When the tantalum–hydrogen complex (Ta_Zr–H_i) in monoclinic zirconia (charge -1, spin 1/2, about C1 symmetry, nucleus: Zr with 7 O at 2.07 to 2.26 Å, 3.53 Å from the atom with the most spin) is calculated with DD-PBE0 on HSE06 geometries (remark: hardly checked against measurements for such a metal; the isotropic part is numerically unsure by about 3 MHz; the isotropic part lacks core polarization), the isotropic hyperfine parameter a for zirconium-91 is -5.05 MHz.